First-principles data

Task: estimate the r²SCAN result for ZnPbGeO4 [Pmc21] (remark: without LO-TO splitting).
Answer: top zone-centre optical mode 541 cm^-1

Task: estimate the r²SCAN result for orthorhombic CsPbBr3 (+1.6% uniaxial strain along [010], other dimensions held) (remark: without LO-TO splitting).
Answer: top zone-centre optical mode 147 cm^-1

Q: What does r²SCAN give for K2PtS2 [Immm] (+3% biaxial strain in the (010) plane, other dimensions held) (remark: without LO-TO splitting)?
A: The top zone-centre optical mode is 339 cm^-1.

Task: estimate the r2SCAN+rVV10 result for Sn2Pb3SeTe4 [R3m] (remark: without LO-TO splitting).
Answer: top zone-centre optical mode 136 cm^-1